First-principles data

low-density amorphous InGaZnO$_4$ (5.24 g/cm³), O atom (neighbours Ga at 1.82 Å (which has 3 O), Ga at 1.94 Å (5 O), In at 2.08 Å (6 O); 2.68 Å from the defect) at interstitial H (charge -1; as H on metal; nearest metals Ga at 1.6 Å, Zn at 1.7 Å, In at 3.3 Å, Ga at 3.4 Å and In at 3.4 Å)
functional: r²SCAN
remark: such values missed their lab check; a learned potential made the glass; usually not the lowest form at this charge
quadrupole coupling C_Q of ¹⁷O: 4.05 MHz
field-gradient asymmetry η: 0.77

otherwise clean Ge(001)-(2×1) with the first atom dimerised to one As atom, reaction Cl* + H* → HCl(g) (recombinative desorption) at neighbouring atoms of two dimers in one row (Ge-Cl and Ge-H), periodic surface cell, 2.56 nm²
functional: RPBE//r2SCAN+rVV10
remark: r2SCAN+rVV10 missed its lab check on barriers; no saddle was found
activation barrier: 1.39 eV

As in place of one Nb atom 1.2 Å below the Si-terminated NbSi2(10-12) surface, As relaxes off the site
functional: RPBE on rescaled rev-vdW-DF2 geometries
remark: the same calculation in rev-vdW-DF2 missed its lab check on pure metals; metastable, as a structure with a displaced host atom lies lower; reference state: metastable, as a structure with a displaced host atom lies lower
segregation energy (from the like site 4.1 Å deep, negative if this site is favored): -1.83 eV

the reaction SiICH3* → CH3* + SiI* on Si-terminated TaSi2(10-12)
functional: harmonic transition-state theory on optB88-vdW//rev-vdW-DF2
remark: the same calculation in rev-vdW-DF2 missed its lab check on barriers; the surface itself rearranges
log10 of the forward rate constant in s⁻¹ (200 °C): 3.0
log10 of the forward rate constant in s⁻¹ (300 °C): 4.6
log10 of the forward rate constant in s⁻¹ (400 °C): 5.7
log10 of the backward rate constant in s⁻¹ (300 °C, per site at unit coverages): 2.4

reaction Al(N(CH3)2)3* + Co(tmeda)Cl2* → Al(N(CH3)2)3Cl* + Co(tmeda)Cl* on Al/Co-terminated CoAl(110), tmeda: tetramethylethylenediamine
functional: harmonic transition-state theory on rev-vdW-DF2
remark: this method missed its lab check on barriers; close to its periodic image, so may depend on the cell's size; the barrier may be far too high, as the path may not begin at the reactant's lowest pose; no saddle, as the path falls straight to the products
log10 of the forward rate constant in s⁻¹ (200 °C, per site at unit coverages): 1.4
log10 of the forward rate constant in s⁻¹ (300 °C, per site at unit coverages): 3.0
log10 of the forward rate constant in s⁻¹ (400 °C, per site at unit coverages): 4.1
log10 of the backward rate constant in s⁻¹ (300 °C, per site at unit coverages): 2.1

α-quartz SiO$_2$(0001) surface with 9.7 geminal OH groups per nm², etch step (*O)2SiF2 + HCl(g) + H2O(g) → (*O)SiClF2 + *OH + H2O(g) (HCl breaking the Si-O back bond, with H2O as the proton's relay), supercell cross-section 1.44 nm²
functional: r2SCAN+rVV10
highest occupied level of the slab (before the step, relative to vacuum): -8.17 eV
lowest unoccupied level of the slab (before the step, relative to vacuum): -1.95 eV
highest occupied level of the slab (after the step, with any gaseous product gone, relative to vacuum): -8.16 eV
lowest unoccupied level of the slab (after the step, with any gaseous product gone, relative to vacuum): -1.90 eV

Si$_3$N$_4$/Al$_{0.25}$Ga$_{0.75}$N (polar faces), N atom (bonded to 1 N at 1.61 Å and 3 Si at 1.74 to 1.99 Å; 1.6 Å from the defect's centre; 4.7 Å into the amorphous Si3N4 from the interface at the metal face (0001) of Al0.25Ga0.75N) at an N dangling bond (backed by two Si) (charge +1; 3.5 Å into the amorphous Si3N4 from the interface at the metal face (0001) of Al0.25Ga0.75N) in a stack
functional: HSE
remark: one small model of the interface
intrinsic-atomic-orbital (IAO) charge of N (ground state): -0.65 e

clean ruthenium (0001) surface, reaction Ru(tmm)(CO)3 → Ru(tmm)(CO)2* + CO* (Ru(tmm)(CO)3 = tricarbonyl(trimethylenemethane)ruthenium) at a full inhibitor layer of trichloro(propyl)silane (bound by Si(nPr)Cl3 → SiC3H7Cl* + 2 Cl*; 1.3 per nm²), surface cell area 1.57 nm², p = 10 Pa
functional: transition-state theory on rev-vdW-DF2//r2SCAN+rVV10
remark: not checked against measurements; a higher saddle may lie on the way; the inhibitors move aside, over an unknown barrier; with estimated vibrations
log10 of the reverse rate constant in s⁻¹ (250 °C): 9.9
log10 of the reaction probability per collision (250 °C): 0.0